DFT results

* MoNbAs3 (C2/m), Si substituting for As (next to 3 Mo and 1 Nb), 1 in 18: PBEsol density of states within about 0.4 eV of the Fermi level 0.448 states/eV per atom
* B2 cobalt aluminide (#221): HSE12 density of states within about 0.4 eV of the Fermi level 0.211 states/eV per atom
* Sr₂NbO₄ (#139): PBEsol density of states within about 0.4 eV of the Fermi level 0.354 states/eV per atom
* Ca₂TaPt₃Ge₄ (#21), Al incorporated on the Ge sublattice (Al_Ge) (site 3 of 3), 1-in-12 replacement: vdW-DF3-opt2 density of states within about 0.4 eV of the Fermi level 0.459 states/eV per atom